{"formula": "Co5CuAl4", "sg": "P4/mmm, tetragonal", "xc": "PET-OMat-S (machine-learned potential)", "volume [Å³ per atom]": 11.5}